Within MACE-MPA-0 (machine-learned potential), Cr8N (Fm-3m) is found to have an average volume per atom of 11 Å3/atom.